Simulation summary

formula & symmetry & method & remark & alloy formation enthalpy from the R-3c parent compounds PtF3 and NiF3 [meV per atom] \\
\hline
NiPtF6 & R-3 & DFT-PBEsol & doubtful: the cell and its end members may not have kept one structure & -150.7 \\